Calculations on an In atom (bonded to 6 O and 1 H; to 6 O without the defect; 2.08 Å from the defect) at an O vacancy holding one H (charge -1; as H on metal; the missing O was bonded to 2 In, 1 Ga and 1 Zn; nearest metals In at 1.6 Å, In at 2.0 Å, Zn at 2.2 Å, Ga at 3.3 Å and Ga at 3.4 Å) in InGaZnO4 in the amorphous phase with HSE06 on r2SCAN geometries (remark: such values missed their lab check, which had only other elements; a learned potential made the glass; metals trap two of the electrons, and in HSE06 such forms are almost never as stable as charge +1) yield a ¹¹⁵In NQCC (C_Q) of -152 MHz.